First-principles data

α-cristobalite SiO$_2$(101) with a single-silanol density of 4.9 nm⁻², reaction O-H* + Al(OMe)3 → O-Al(OMe)2* + MeOH (first ligand exchange), cell area 1.63 nm² by HSE06-D3(BJ)//r2SCAN+rVV10 (remark: not checked against measurements) → energy change on reactant adsorption (adsorbed minus separated) -1.93 eV, overall reaction energy ΔE (isolated reactants → isolated products) -1.60 eV, overall reaction energy at the most favourable site found (isolated reactants → isolated products) -1.75 eV, relative energy of the adsorbed product state before desorption (separated reactants = 0) -2.67 eV, energy change on desorption of the product molecule (adsorbed → gas) 1.07 eV
clean strained Ge(001)-(2×1), ε$_∥$ = −1.5%, reaction SiH3CH3(g) → SiH2CH3* + H* (dissociative adsorption) at the two atoms of one dimer (bare Ge and bare Ge), 2.48 nm² supercell by HSE06-D3(BJ)//r2SCAN+rVV10 (remark: not checked against measurements) → energy of adsorption before reaction, with negative values for bound states -0.63 eV, reaction energy from separated reactants to product -1.68 eV